Computed values

Calculations on gaseous SnMe2(CF3) (name: dimethyl(trifluoromethyl)tin) with ωB97M-V//ωB97X-D3(BJ) yield a Sn 5p contribution to the orbital from which the electron is removed in vertical ionisation of 58 %, a Sn 5s contribution to the orbital from which the electron is removed in vertical ionisation of 15 %, a C 2p contribution to the orbital from which the electron is removed in vertical ionisation of 13 %, a H 1s contribution to the orbital from which the electron is removed in vertical ionisation of 5 % and a r_rms (ionized orbital, vertical ionization) of 1.9 Å.